DFT results

gaseous TaO(OH)(OtBu)2⁻, doublet, in loosely held pieces, anion of: bis(tert-butoxo)(hydroxo)oxotantalum by ωB97X-D3(BJ) (remark: the ion is at best metastable) => minimum interatomic separation between Ta and O 1.774 Å
an NbOI2-type monolayer of TaOClI (Cl above, I below), relaxed from a polar start by r2SCAN+rVV10 (remark: not checked against measurements; it has no polar well) => minimum bond length d(Ta–O) for Ta in 6-fold coordination 1.92 Å, max d(Ta-O) for CN(Ta) = 6 1.93 Å, minimum bond length d(Ta–Cl) for Ta in 6-fold coordination 2.46 Å, max d(Ta-Cl) for CN(Ta) = 6 2.58 Å, minimum bond length d(Ta–I) for Ta in 6-fold coordination 2.75 Å, max d(Ta-I) for CN(Ta) = 6 2.84 Å